DFT results

single Rh-for-Al substitution in the terminating Al plane of Al3Ta(110) / rev-vdW-DF2 (remark: this method missed its lab check on pure metals) / formation energy of substitutional Rh on the Al site (referenced to the elemental solids) 0.04 eV / energy of segregation from the corresponding site 5.3 Å deep to this site (negative if favorable) 0.23 eV
inward diffusion of O at the W(110) surface, the most weakly bound atom of an adsorbed layer of 10.5 O atoms/nm² (6 per cell), with the others left on the surface, from its most stable site on the surface to that up to 2.15 Å deep / BEEF-vdW on rescaled rev-vdW-DF2 geometries (remark: not checked against measurements; the saddle leads to a state with another adatom moved) / overall activation energy (no ZPE) 3.79 eV